When an ultrathin sheet of NbWVS6 is calculated with GGA-PBE (remark: doubtful), the work function is 5.80 eV.
When an ultrathin sheet of ZrSnTe4 is calculated with r²SCAN, the work function is 5.51 eV.
We ran GGA-PBEsol on an ultrathin sheet of VSnSe4 and found that its work function is 5.41 eV.
We ran RPBE on an ultrathin sheet of VTe2 (vanadium ditelluride) and found that its work function is 4.41 eV.
When an ultrathin sheet of ZrMoSe4 (+1% uniaxial strain in its plane, at right angles to a shortest lattice vector) is calculated with GGA-PBEsol (remark: doubtful: the cell may not be fully relaxed), the work function is 5.67 eV.
We ran GGA-PBEsol on an ultrathin sheet of MoReS4 and found that its work function is 4.51 eV.
When an ultrathin sheet of ZrSnSe4 (+4.8% uniaxial strain in its plane, at right angles to a shortest lattice vector) is calculated with GGA-PBEsol (remark: doubtful), the work function is 5.80 eV.
We ran PBE+rVV10L on an ultrathin sheet of TaSe2 (tantalum diselenide) and found that its work function is 5.41 eV.